Simulation summary

We ran HSE06 hybrid DFT on a vacancy of O in theta-Al2O3 [C2/m] (charge -1, spin 1/2, on the O site with 3 Al at a mean 1.79 Å, about Cs symmetry, nucleus: Al with 3 O at 1.81 to 1.88 Å and 1 Al at 2.46 Å, 3.04 Å from the atom with the most spin, mean of 2 alike) and found that its e²qQ/h of ²⁷Al is -13.0 MHz, its EFG asymmetry (Vxx − Vyy)/Vzz is 0.53, its atomic spin population (Voronoi partitioning) is 0.189 electrons, its l = 0 projected spin population in the atom's PAW sphere is 0.018 electrons, its Np↑ − Np↓ in the atom's PAW sphere is 0.044 electrons and its Nd↑ − Nd↓ in the atom's PAW sphere is 0.020 electrons.